Calculated properties

Calculations on the reaction Ga* + F* + SiI4(g) → GaI* + SiFI3(g) at the added Ga atom (originally bonded to 6 F) on GaF₃(011̄2) with a single GaF₃ unit added (2.01 nm² supercell) with r2SCAN+rVV10 (remark: not checked against measurements) yield a ΔE_uptake of the ligand of -1.05 eV. With optB88-vdW//rev-vdW-DF2, we obtain for the reaction Pt(CH3)2(cod)(g) + 45/2 O3(g) → Pt(s) + 10 CO2(g) + 13/2 H2(g) + 45/2 O2(g) + 5/2 H2O(g) (cod: 1,5-cyclooctadiene) (remark: this method missed its lab check, putting depositions too far uphill) an electronic reaction energy ΔE_r of -75.50 eV, a free energy of reaction, ΔG_r, at 200 °C and a partial pressure of 1 bar for each gas of -88.15 eV, a free energy of reaction, ΔG_r, at 300 °C and a partial pressure of 1 bar for each gas of -90.63 eV and a free energy of reaction, ΔG_r, at 400 °C and a partial pressure of 1 bar for each gas of -93.07 eV.